DFT results

rev-vdW-DF2//r2SCAN+rVV10 run on bare amorphous HfO2, reaction Hf(acac)4* + 4 H* (on O) → Hf vacancy holding 4 H + Hf(acac)4(g) at a top Hf atom (originally bonded to 5 O), 1.19 nm² cell (remark: not checked against measurements; a state may be metastable; crowded by its periodic images; one patch of a glass that a learned potential made) finished: desorption energy (E_des) of the etch product = 2.31 eV